Q: What does r2SCAN meta-GGA give for YScO3 (Pnma)?
A: The hole effective mass in the Fröhlich model is 1.5 m₀ and the electron effective mass in the Fröhlich model is 3.3 m₀.

Q: What does r2SCAN meta-GGA give for orthorhombic SrSi2O5 (No. 64)?
A: The hole effective mass in the Fröhlich model is 3.4 m₀ and the electron effective mass in the Fröhlich model is 0.45 m₀.

Task: estimate the r2SCAN meta-GGA result for monoclinic Ga7BN8 (No. 8).
Answer: hole effective mass in the Fröhlich model 1.5 m₀ and electron effective mass in the Fröhlich model 0.23 m₀

Q: What does r2SCAN meta-GGA give for orthorhombic ordered Hg0.25Zn0.75Se (No. 31)?
A: The hole effective mass in the Fröhlich model is 0.55 m₀ and the electron effective mass in the Fröhlich model is 0.10 m₀.

Q: What does r2SCAN meta-GGA give for monoclinic AuRb4ICl2 (No. 10)?
A: The hole effective mass in the Fröhlich model is 3.0 m₀ and the electron effective mass in the Fröhlich model is 0.74 m₀.

Q: What does r2SCAN meta-GGA give for wolframite-type TaGaO4 (No. 13)?
A: The hole effective mass in the Fröhlich model is 2.8 m₀ and the electron effective mass in the Fröhlich model is 1.0 m₀.

Task: estimate the r2SCAN meta-GGA result for monoclinic ordered SiSe0.5S1.5 (No. 8).
Answer: hole effective mass in the Fröhlich model 1.9 m₀ and electron effective mass in the Fröhlich model 0.93 m₀

Q: What does r2SCAN meta-GGA give for tetragonal ordered Ba0.25Sr0.75TiO3 (No. 107)?
A: The hole effective mass in the Fröhlich model is 1.8 m₀ and the electron effective mass in the Fröhlich model is 0.81 m₀.

Task: estimate the r2SCAN meta-GGA result for kesterite SnZnAg2S4.
Answer: hole effective mass in the Fröhlich model 0.61 m₀ and electron effective mass in the Fröhlich model 0.16 m₀

Q: What does r2SCAN meta-GGA give for orthorhombic Ga2BaSe4 (No. 66)?
A: The hole effective mass in the Fröhlich model is 1.1 m₀ and the electron effective mass in the Fröhlich model is 0.37 m₀.

Task: estimate the r2SCAN meta-GGA result for tetragonal VLaO4 (No. 125).
Answer: hole effective mass in the Fröhlich model 3.7 m₀ and electron effective mass in the Fröhlich model 1.3 m₀

Task: estimate the r2SCAN meta-GGA result for orthorhombic ordered Ba0.5Ca0.5Ga2O4 (No. 44).
Answer: hole effective mass in the Fröhlich model 2.7 m₀ and electron effective mass in the Fröhlich model 0.37 m₀

Q: What does r2SCAN meta-GGA give for HfS3 (P21/m)?
A: The hole effective mass in the Fröhlich model is 0.89 m₀ and the electron effective mass in the Fröhlich model is 0.95 m₀.

Task: estimate the r2SCAN meta-GGA result for orthorhombic AlNa3P2 (No. 72).
Answer: hole effective mass in the Fröhlich model 2.3 m₀ and electron effective mass in the Fröhlich model 0.50 m₀

Q: What does r2SCAN meta-GGA give for trigonal ZnBaO2 (No. 152)?
A: The hole effective mass in the Fröhlich model is 3.3 m₀ and the electron effective mass in the Fröhlich model is 0.39 m₀.

Q: What does r2SCAN meta-GGA give for orthorhombic ZnCu2SiS4 (No. 31)?
A: The hole effective mass in the Fröhlich model is 1.2 m₀ and the electron effective mass in the Fröhlich model is 0.27 m₀.

Task: estimate the r2SCAN meta-GGA result for tetragonal CaSrSb (No. 139).
Answer: hole effective mass in the Fröhlich model 1.6 m₀ and electron effective mass in the Fröhlich model 0.31 m₀

Task: estimate the r2SCAN meta-GGA result for zinc-blende BeS.
Answer: hole effective mass in the Fröhlich model 0.78 m₀ and electron effective mass in the Fröhlich model 0.39 m₀

Task: estimate the r2SCAN meta-GGA result for hexagonal ordered W0.25Mo0.75S2 (No. 187).
Answer: hole effective mass in the Fröhlich model 1.1 m₀ and electron effective mass in the Fröhlich model 0.69 m₀

Task: estimate the r2SCAN meta-GGA result for orthorhombic Cu2BaTe2 (No. 62).
Answer: hole effective mass in the Fröhlich model 0.48 m₀ and electron effective mass in the Fröhlich model 0.71 m₀

Q: What does r2SCAN meta-GGA give for Al5C3N (P63/mmc)?
A: The hole effective mass in the Fröhlich model is 2.8 m₀ and the electron effective mass in the Fröhlich model is 0.39 m₀.

Task: estimate the r2SCAN meta-GGA result for triclinic BaPF7 (No. 2).
Answer: hole effective mass in the Fröhlich model 9.5 m₀ and electron effective mass in the Fröhlich model 0.62 m₀

Task: estimate the r2SCAN meta-GGA result for monoclinic MgSiAsP (No. 9).
Answer: hole effective mass in the Fröhlich model 0.39 m₀ and electron effective mass in the Fröhlich model 0.35 m₀

Task: estimate the r2SCAN meta-GGA result for 3R-WS2 (No. 160).
Answer: hole effective mass in the Fröhlich model 0.67 m₀ and electron effective mass in the Fröhlich model 0.59 m₀

Task: estimate the r2SCAN meta-GGA result for NaHg2O2I (P6222).
Answer: hole effective mass in the Fröhlich model 1.9 m₀ and electron effective mass in the Fröhlich model 0.44 m₀

Task: estimate the r2SCAN meta-GGA result for monoclinic Hf3Sr2O8 (No. 12).
Answer: hole effective mass in the Fröhlich model 3.3 m₀ and electron effective mass in the Fröhlich model 1.4 m₀

Task: estimate the r2SCAN meta-GGA result for orthorhombic Al2SrS4 (No. 66).
Answer: hole effective mass in the Fröhlich model 1.2 m₀ and electron effective mass in the Fröhlich model 0.89 m₀

Q: What does r2SCAN meta-GGA give for 6H-SiC (No. 186)?
A: The hole effective mass in the Fröhlich model is 1.2 m₀ and the electron effective mass in the Fröhlich model is 0.76 m₀.

Q: What does r2SCAN meta-GGA give for tetragonal Zr3GeO8 (No. 121)?
A: The hole effective mass in the Fröhlich model is 2.3 m₀ and the electron effective mass in the Fröhlich model is 1.5 m₀.

Task: estimate the r2SCAN meta-GGA result for calcite-type GaBO3.
Answer: hole effective mass in the Fröhlich model 2.3 m₀ and electron effective mass in the Fröhlich model 0.63 m₀

Task: estimate the r2SCAN meta-GGA result for CuPt-type In0.5Ga0.5P.
Answer: hole effective mass in the Fröhlich model 0.42 m₀ and electron effective mass in the Fröhlich model 0.11 m₀

Q: What does r2SCAN meta-GGA give for wurtz-stannite HgCu2SiS4?
A: The hole effective mass in the Fröhlich model is 0.95 m₀ and the electron effective mass in the Fröhlich model is 0.21 m₀.